First-principles data

## LaAu2 [P6/mmm], (10-11) surface
r2SCAN meta-GGA results
work function φ: 3.29 eV